DFT results

Q: What does B3LYP-D4/C-PCM give for the first TS on the Si–Ge cleavage pathway for attack of HF together with H3O⁺ on the SiGe model cluster Si(GeH3)(OH)2-GeH3 in water (3 further explicit waters, etchant at 1 mol/L, its parts already together, associative path; at this point: Si-F forms and H transfer)?
A: The Si–Ge distance to the leaving group is 2.430 Å, the magnitude of the imaginary vibrational frequency is 148 cm-1, the d(Si–F) of the forming bond is 2.098 Å and the angle θ between the incipient bond and the bond to the leaving group (LG) is 176 °.

Q: What does a mean-field microkinetic model on r²SCAN+rVV10//rev-vdW-DF2 (worse than guessing on published processes) give for thermal ALD of Ru on Ru(0001) from Ru(PhEt)(chd), then O2 (doses: 10 Pa for 2 s then 100 Pa for 10 s, with 5 s purges, PhEt: ethylbenzene, chd: 1,3-cyclohexadiene) (remark: this model missed its lab check; the model has no sink for the precursor's carbon, so any that stays limits growth)?
A: The minimum temperature of the ALD window, scanned from 50 to 400 °C is 375 °C.

Q: What does one-shot HSE06 on r²SCAN+rVV10 orbitals and geometries give for a vacuum-separated HfO2 (001) slab containing 6 cation layers and constructed from the monoclinic structure (space group P21/c) (2×1 cell, bare, doped with 1 Ti for Hf per 53 Å² cell, dopants in the second cation layer) (remark: not checked against measurements)?
A: The solution energy with chemical potentials set by rutile TiO2 and m-HfO2 is 0.158 eV per Ti.

Q: What does HSE06 hybrid DFT give for Hf0.5Zr0.5O2:Al,Ce (P21/c monoclinic), Al on 12.5% and Ce on 6.25% of cation sites, compensating vacancies on 3.12% of O sites (cell and ions relaxed to zero stress, single Hf13Zr13Al4Ce2O62 SQS cell) (remark: not checked against measurements)?
A: The shortest cell edge in the pseudocubic setting is 5.115 Å, the second-longest pseudocubic lattice parameter is 5.139 Å and the long-axis lattice parameter of the pseudocubic cell is 5.309 Å.

Q: What does PBEsol ΔSCF on r²SCAN+rVV10 geometries give for a C atom (bonded to H and 2 C; one of 5 alike) of intact adsorbed aniline on hydroxylated monoclinic HfO2(-111), with 2.3 terminal OH and 2.3 bridging OH per nm² (coverage 0.76 per nm²) (remark: its lab check passed, but had no case like this)?
A: The C 1s XPS binding energy referred to the vacuum level of the surface before adsorption and calibrated to a single measured peak is 289.87 eV.

Task: estimate the PBE0-D3(BJ)//ωB97X-D3(BJ) result for NbF4(CO)⁻ formation by electron attachment to gas-phase NbF5(CO) with loss of a neutral fluorine atom (remark: not checked against measurements).
Answer: 0 K thermochemical limit for the reaction 2.73 eV

Q: What does RPBE//rev-vdW-DF2 give for CHNH2(ads) → CNH2(ads) + H(ads) on IrAl(110) with mixed Al/Ir termination (remark: not checked against measurements)?
A: The reaction energy E_rxn, non-interacting separate adsorbates is -0.26 eV.

Q: What does r2SCAN meta-GGA give for an In atom (bonded to 5 O; 3.04 Å from the defect) at interstitial H (charge -1; as H on metal; nearest metals In at 1.8 Å, In at 1.9 Å, Zn at 2.9 Å, In at 3.0 Å and Zn at 3.4 Å) in amorphous In-Zn mixed oxide with a molar In-to-Zn ratio of 2:1 (remark: such values missed their lab check, which had only other elements; a learned potential made the glass; usually not the lowest form at this charge)?
A: The ¹¹⁵In quadrupolar coupling constant C_Q is 109 MHz and the EFG tensor asymmetry is 0.76.

Task: estimate the detailed balance with unit sticking on optB88-vdW//rev-vdW-DF2 result for MoI3/Mo(321) (remark: the same calculation in rev-vdW-DF2 missed its lab check on binding energies; a bond is so stretched that an adsorbate may be little more than its pieces; some starts fell apart, so it may be short-lived).
Answer: common logarithm of the desorption rate coefficient k_des in s⁻¹ at 200 °C -67.2, common logarithm of the desorption rate coefficient k_des in s⁻¹ at 300 °C -52.4 and common logarithm of the desorption rate coefficient k_des in s⁻¹ at 400 °C -41.9

Task: estimate the PBEsol ΔSCF on r²SCAN+rVV10 geometries result for a surface In atom (bonded to 3 P, and to Cl of the adsorbate; 0.3 Å below the adsorbate-free surface's top heavy atom) beside reacted HCl (split into Cl (on In) and H (on P)) on clean InP(110) surface (surface coverage 0.68 nm⁻²) (remark: its lab check passed, but had no case like this; other products may be lower).
Answer: binding energy offset of the indium 3d5/2 photoemission peak from the substrate's own peak -0.30 eV

Q: What does optB88-vdW//r²SCAN+rVV10 give for MoCl5 adsorbed on a full inhibitor layer of hexafluoroacetylacetone (enol) (bound by Hhfac + OH* → C5HO2F6* + H2O; 2.7 per nm²), less one molecule per cell, on amorphous Al2O3 film surface with an areal OH density of 7.2/nm² (surface cell area 1.11 nm²) (remark: not checked against measurements; one patch of a glass that a learned potential made; the slab has a lower form)?
A: The molecular adsorption energy, E(surface + molecule) − E(surface) − E(molecule) is -0.96 eV.

Task: estimate the r²SCAN+rVV10 result for antipolar orthorhombic Pbca Hf0.75Zr0.25O2 with 1.56% uncompensated O vacancies on the O sites (cell and ions relaxed to zero stress, single Hf24Zr8O63 SQS cell) (remark: not checked against measurements).
Answer: shortest cell edge in the pseudocubic setting 5.002 Å, second-longest pseudocubic lattice parameter 5.047 Å and long-axis lattice parameter of the pseudocubic cell 5.230 Å